{"formula": "the gas-phase dissociative ionization e⁻ + MoPhF5 → MoF5⁺ + Ph + 2 e⁻", "xc": "B2GP-PLYP-D3(BJ)//ωB97X-D3(BJ)", "remark": "not checked against measurements", "Eth (thermochemical, 0 K) [eV]": 11.62}
{"formula": "sinoite (Si2N2O)", "case": "iron replacing silicon, charge -2, spin 2, about C1 symmetry, nucleus: Fe with 1 O at 1.88 Å and 3 N at 1.98 Å, part of the defect and with the most spin", "xc": "HSE06", "Voronoi spin population of the atom [electrons]": 3.621, "atomic s spin population ρs (PAW sphere) [electrons]": 0.019, "l = 1 component of the spin population in the atom's PAW sphere [electrons]": 0.060, "d contribution to the site's PAW-sphere spin magnetisation [electrons]": 3.464}